DFT results

## ordered Ga0.5Al0.5P0.25As0.75 (#156)
LDA results
calculated lowest direct bandgap: 0.937 eV

## C7H7BrN2S (#2), P = 2 GPa
HSE06+D3 results
calculated bandgap energy: 4.26 eV

## Fe7CoB4 (#38), P = 9 GPa
PBEsol+DMFT results
maximum dynamically screened moment of a d shell in the paramagnetic state: 1.048 μB
largest instantaneous d-shell magnetic moment: 1.970 μB
m*/m_band: 2.008

## VBr2Cl (#40)
r²SCAN+rVV10 results
density ρ: 3.868 g/cm^3
average nearest-neighbour interatomic distance: 2.449 Å
lattice parameter along the a axis: 6.036 Å
b: 6.456 Å
length of lattice vector c: 10.85 Å
avg. NN distance at the V site (6 neighbors): 2.473 Å